{"compound": "In-doped wurtzite ZnO with In on 4.17% of cation sites and charge-compensating vacancies on 2.08% of cation sites", "system": "stress-free, one quasi-random Zn45In2O48 cell, single domain", "method": "r²SCAN+rVV10", "remark": "not checked against measurements", "piezoelectric coefficient e33 [C/m2]": 1.90, "piezoelectric coefficient e31 [C/m2]": -0.57, "piezoelectric coefficient e15 [C/m2]": -0.52, "e31,f piezoelectric coefficient of a substrate-clamped film [C/m2]": -1.69}
{"compound": "Sn-substituted perovskite SrTiO₃ (6 Sn on Ti sites per 8 formula units)", "system": "one quasi-random cell, stress-free, space group P21, pseudocubic axes a ≤ b ≤ c", "method": "PBEsol", "remark": "not checked against measurements", "unit-cell edge length a [Å]": 4.003, "cell parameter along the b axis [Å]": 4.007, "c-axis length [Å]": 4.012, "cell volume divided by the number of formula units [Å^3]": 64.36, "average cation–anion–cation bond angle between linked octahedra [deg]": 159.2}
{"compound": "CH₃N(C)CH₂C adsorbate on the Al/Co-terminated CoAl(110) facet", "method": "rev-vdW-DF2", "d(C_ads–Co_surf), shortest [Å]": 1.82, "d(C_ads–Al_surf), shortest [Å]": 2.40, "intramolecular C–C bond length of the adsorbed species [Å]": 1.51, "maximum C-N bond length within the adsorbate [Å]": 1.48}
{"compound": "B-Ta₂O₅", "system": "Ru interstitial, with the pure elements as reservoirs", "method": "HSE06", "remark": "a lower state may be missing; a hybrid suits this metal reservoir poorly; not checked against measurements", "E_f(q = 0, E_F = E_VBM) [eV]": 3.41}
{"compound": "oxygen vacancy in amorphous In–Ga–Zn–O (In:Ga:Zn = 5:1:6)", "system": "162-atom sample no. 7, Fermi level at the conduction band minimum, against ½O2", "method": "DD-PBE0", "remark": "a learned potential made the glass; not checked against measurements; corrected for the glass's own relaxation", "minimum formation energy among the sites for charge +2 [eV]": 2.08}
{"compound": "TaN", "space_group": "P6̄m2, No. 187", "system": "WC-type structure, in shear on (0001) along [2-1-10], other stresses relaxed", "method": "RPBE", "remark": "the same calculation in r2SCAN missed its lab check; in r2SCAN an instability sets in before the peak", "theoretical strength in shear τ_th (first local maximum of the Cauchy stress) [GPa]": 34.7}
{"compound": "an isolated pair of neutral F and Si atoms", "system": "lowest electronic state found, relative to the separate atoms", "method": "scalar-relativistic LDA", "remark": "not checked against measurements", "pair interaction energy at an interatomic distance of 0.1 Å [eV]": 9471.8, "pair interaction energy at an interatomic distance of 0.125 Å [eV]": 6649.5, "pair interaction energy at an interatomic distance of 0.15 Å [eV]": 4916.2, "pair interaction energy at an interatomic distance of 0.2 Å [eV]": 2953.6, "pair interaction energy at an interatomic distance of 0.25 Å [eV]": 1887.4, "pair interaction energy at an interatomic distance of 0.3 Å [eV]": 1249.3}
{"compound": "vacancy-compensated Yb-doped Pca2₁ HfO₂, Yb on 6.25% of cation sites and vacancies on 1.56% of O sites", "system": "stress-free, one quasi-random Hf30Yb2O63 cell, uniform polarization reversal with oxygen crossing the cation planes, through Pbcm", "method": "PBEsol", "remark": "the same calculation in r2SCAN+rVV10 missed its lab check; real films switch at far lower fields", "intrinsic switching field from the maximum slope of the energy path, forward [MV/cm]": 19.0, "E_c,int from the path's maximum slope, backward direction [MV/cm]": 18.5}
{"compound": "rutile cell of 16 TiO₂ formula units with 2 Ti replaced with Al and 1 O atom removed", "system": "lowest arrangement found, (101) film clamped to the lattice of RuO2, space group P1, the ideal rutile cell's axes", "method": "LDA", "remark": "not checked against measurements; the rutile cell can't hold a distortion that may lower it; for one orientation of the dopants", "unit-cell edge length a [Å]": 4.565, "cell parameter along the b axis [Å]": 4.430, "c-axis length [Å]": 2.923, "cell volume divided by the number of formula units [Å^3]": 29.56, "maximum deviation of the cell angles from 90° [deg]": 1.0}
{"compound": "tetragonal (P42/nmc) ZrO2 with Mg on 3.12% of the cation sites and compensating vacancies on 1.56% of the O sites", "system": "clamped to the polar phase's (001) plane at 0% biaxial strain, in its own lowest orientation, one quasi-random Zr31MgO63 cell", "method": "LDA", "remark": "not checked against measurements", "average high-frequency dielectric constant ε_∞": 5.46}
{"compound": "gas-phase dipolar dissociation e⁻ + W(CO)₂(NH₃) → W(CO)₂⁻ + NH₃⁺ + e⁻", "method": "r²SCAN-D4//ωB97X-D3(BJ)", "remark": "not checked against measurements", "0 K thermochemical threshold energy [eV]": 9.74}
{"compound": "TiSi₂", "space_group": "Fddd, No. 70", "system": "freestanding 0.64-nm-thick (001)-oriented thin film, with a the shortest axis and c the longest, 3 atomic layers, with 5.1 N atoms/nm² adsorbed in an ordered layer on the top face, 300 K, current along [100]", "method": "RPBE on rescaled r²SCAN geometries", "remark": "not checked against measurements", "ballistic conductance per unit width G/W [G₀/nm]": 3.04, "ballistic conductance per unit area [×10¹⁵ S/m²]": 0.365, "per-area ballistic conductance ratio (G/A)/(G/A)_bulk": 0.551, "σ/σ_bulk in the constant relaxation time approximation with τ = τ_bulk": 0.319, "ballistic conductance relative to the clean film along the same crystal direction": 0.587}
{"compound": "reaction Al(C2H5)2(Cp)* → Al(C2H5)(Cp)* + C2H5* on Al-terminated Al3Ti(110)", "method": "rev-vdW-DF2", "remark": "this method puts whole depositions too far uphill", "Δ_rE for separately adsorbed species [eV]": -0.36}
{"compound": "bond cleavage in CH₃CH₂OH* yielding CH₂CH₂OH* and H* on the (0001) facet of Ru after preadsorption of 1.9 C5H4Et per nm²", "system": "1.59 nm² cell", "method": "rev-vdW-DF2", "remark": "this method missed its lab check on clean surfaces' barriers", "barrier height from the adsorbed reactant to the transition state [eV]": 0.90, "E_a of the reverse step, with the products adsorbed apart as the reference [eV]": 1.11}
{"compound": "F-43m SiGe containing 3.7×10²⁰ cm⁻³ of P_Si defects (1.56% of Si sites)", "system": "ordered alloy, periodic array of neutral dopants, at the undoped r2SCAN lattice, no spin-orbit coupling", "method": "HSE06 on r²SCAN geometries", "remark": "not checked against measurements", "ratio of free-electron concentration to dopant concentration": 1, "theoretical host bandgap before doping [eV]": 1.092}
{"compound": "structure with 7 atomic layers of bcc tungsten (110) sandwiched between fcc rhodium (111) leads", "system": "listed from the bottom up, matched at 6:5:6 surface cells, strained by up to 2.6%, each crystal's close-packed rows turned from the last one's by 19° then 19°, the two leads twinned", "method": "r2SCAN", "remark": "this method missed its lab check; an idealized interface; it has moments that may be an artifact", "adhesion energy of the W/upper Rh interface [J/m^2]": 5.26}
{"compound": "CuAu-ordered GaAlAs₂", "space_group": "P4̄m2, No. 115", "system": "Cd-on-Ga substitution, an ordered alloy", "method": "DD-RSH-CAM", "remark": "this method missed its lab check", "most positive thermodynamically stable charge state [e]": 0.00, "q_min (lowest stable charge state) [e]": -1}
{"compound": "wurtzite ZnO", "system": "Zn vacancy neighboring a Ga-on-Zn substitution, charge +1, spin 1, about Cs symmetry, nucleus: Zn with 4 O at 1.94 to 2.00 Å, 2.0 Å from the atom with the most spin, mean of 2 alike, the lower in isotropic coupling's size of 2 such", "method": "PBEsol on HSE06 geometries", "remark": "the isotropic part lacks core polarization", "isotropic hyperfine coupling constant of ⁶⁷Zn [MHz]": -7.86, "Zn-67 anisotropic HFCC A_dip (A∥ = A_iso + 2A_dip) [MHz]": -1.00}
{"compound": "amorphous Si3N4 with 4.3 NH2 and 4.3 NH per nm²", "system": "bis(cyclopentadienyl)ruthenium adsorbed on a full inhibitor layer of acetic acid (bound by AcOH + NH2* → C2H3O2* + NH3; 4.3 per nm²), less one molecule per cell,, 1.16 nm² cell", "method": "transition-state theory on r²SCAN+rVV10", "remark": "not checked against measurements; one patch of a glass that a learned potential made; the slab has a lower form; with estimated vibrations", "E_a(molecular desorption, 250 °C) in the Arrhenius rate law [eV]": 0.74, "log10 of the prefactor of molecular desorption in s⁻¹ at 250 °C": 16.3, "log10 of the molecular desorption rate constant in s⁻¹ at 150 °C": 7.5, "log10 of the molecular desorption rate constant in s⁻¹ at 250 °C": 9.2, "log10 of the molecular desorption rate constant in s⁻¹ at 350 °C": 10.3}
{"compound": "dissociation of adsorbed PF into F and P adatoms on Si-terminated IrSi(011) (lattice constants b < a < c)", "method": "RPBE//rev-vdW-DF2", "remark": "not checked against measurements", "Δ_rE for separately adsorbed species [eV]": -0.89}
{"compound": "gas-phase InH homolysis to In and H", "method": "ωB97M-V//ωB97X-D3(BJ)", "remark": "not checked against measurements", "0 K bond dissociation energy [eV]": 2.48}
{"compound": "a-InGaZnO₄ cooled at a rate of 270 × 10¹² K/s", "system": "In atom (with a share of the trapped electrons; neighbours O at 2.05, 2.19, 2.25 and 2.27 Å; nearest metal Zn at 2.93 Å; 1.76 Å from the defect) at an O vacancy (charge 0; the missing O was bonded to 2 In and 1 Zn; nearest metals Zn at 1.7 Å, In at 1.8 Å, In at 2.3 Å, Ga at 3.2 Å and Ga at 3.2 Å)", "method": "r2SCAN", "remark": "not checked against measurements; a learned potential made the glass; with the core hole its sign may differ", "In 1s XPS binding energy shift (initial-state approximation) referenced to the mean of all In sites in the defect-free film [eV]": -0.21, "In 1s BE shift (initial state only, same atom, defective minus pristine) [eV]": 0.26}
{"compound": "vacancy-compensated Lu-doped Pca2₁ HfO₂, Lu on 18.8% of cation sites and vacancies on 4.69% of O sites", "system": "stress-free, one quasi-random Hf26Lu6O61 cell, uniform polarization reversal with the polar and spacer layers swapping roles", "method": "PBEsol", "remark": "not checked against measurements; the polar phase is strongly distorted; a more distorted form of the stress-free polar phase is lower", "transition-state energy for polarization switching, relative to the initial polar state [meV per formula unit]": 65.4, "reaction energy of polarization switching, E_final − E_initial, without dopant rearrangement [meV per formula unit]": 64.6, "half the switched polarization along c [μC/cm²]": 34.3}
{"compound": "amorphous In-Ga-Zn oxide (In:Ga:Zn = 3:1:1)", "system": "In atom (bonded to 5 O at 2.07 to 2.26 Å), defect-free, quenched sample 1", "method": "HSE06 on r²SCAN geometries", "remark": "such values missed their lab check, which had only other elements; a learned potential made the glass", "¹¹⁵In NQCC (C_Q) [MHz]": 191}